{"formula": "beta-Si3N4", "case": "substitutional Os impurity at the Si site (Os_{Si}), charge -1, spin 1/2, about Cs symmetry, nucleus: N with 2 Si at 1.66 to 1.68 Å and 1 Os at 2.01 Å, 2.01 Å from the atom with the most spin, mean of 2 alike", "xc": "HSE06 hybrid DFT", "isotropic ¹⁴N hyperfine coupling a [MHz]": 1.55, "axial ¹⁴N hyperfine coupling b (A∥ = a + 2b) [MHz]": 3.27, "quadrupole coupling eQVzz/h of ¹⁴N [MHz]": -1.95, "field-gradient asymmetry η": 0.43, "net spin on the atom (in its Voronoi cell) [electrons]": 0.070, "net s spin on the atom (in its PAW sphere) [electrons]": 0.001}
{"formula": "wurtzite AlN", "sg": "P63mc", "case": "Li on Al's site next to Mg on Al's site, charge -1, spin 1, about Cs symmetry, nucleus: N with 3 Al at 1.90 to 1.91 Å and 1 Li at 2.23 Å, 3.48 Å from the atom with the most spin", "xc": "PBEsol on HSE06 geometries", "isotropic ¹⁴N hyperfine coupling a [MHz]": 6.60, "axial ¹⁴N hyperfine coupling b (A∥ = a + 2b) [MHz]": 13.0, "quadrupole coupling eQVzz/h of ¹⁴N [MHz]": 3.94, "net spin on the atom (in its Voronoi cell) [electrons]": 0.568}
{"formula": "h-BN", "case": "H-C pair (H_{i}–C_{B}), at the measured lattice, charge +1, spin 1/2, about C3v symmetry, nucleus: N with 1 C at 1.43 Å and 2 B at 1.47 Å, 2.03 Å from the atom with the most spin, mean of 3 alike", "xc": "DD-PBE0 on HSE06 geometries", "remark": "this charge is never the stable one", "isotropic ¹⁴N hyperfine coupling a [MHz]": 10.9, "axial ¹⁴N hyperfine coupling b (A∥ = a + 2b) [MHz]": 8.89, "quadrupole coupling eQVzz/h of ¹⁴N [MHz]": 2.66, "net spin on the atom (in its Voronoi cell) [electrons]": 0.158}